Simulation summary

Task: estimate the PBEsol on r²SCAN geometries result for K on Ta's site in amorphous Ta39Al14N47 (mean over sites) (remark: not checked against measurements; a learned potential made the glass; other atoms move most in some hops; some hops don't start from their lowest state; some hops differ from the host atom's; only 2 sites gave a value; sites were chosen for an easy hop of the host's atom).
Answer: excess activation energy of vacancy-mediated hopping over Ta's own (hop barrier difference less vacancy binding) -1.06 eV

Task: estimate the PBEsol on r²SCAN geometries result for Pt substituting for Ta in amorphous Ta50C25N25 (site-averaged) (remark: not checked against measurements; a learned potential made the glass; some hops end in hardly any well; some hops differ from the host atom's; sites were chosen for an easy hop of the host's atom).
Answer: excess activation energy of vacancy-mediated hopping over Ta's own (hop barrier difference less vacancy binding) -0.65 eV